rev-vdW-DF2 predicts that the band of the symmetric Mo-Cl stretch of Cl bonded to Mo and Ru (one mode per cell) at the reacting site after the step MoCl3* → MoCl2* + Cl* (earlier: MoCl5 dissociates at its bond to Cl, then the fragment gives Cl to the face) on clean Ru(0001) (1.0 nm² cell) (remark: not checked against measurements; other bonds also changed, which the equation doesn't show; the product may have lower forms) has an infrared intensity (per cell, field normal to the surface) of 2.0 km/mol.
RPBE//rev-vdW-DF2 gives the reaction HCOOH* → HCO* + OH* on Rh(111) precovered with 3.0 CH2CHCH2 per nm² (1.01 nm² cell) (remark: the reactant is unbound in this method, so this means little) an activation barrier from the adsorbed reactant of 0.69 eV.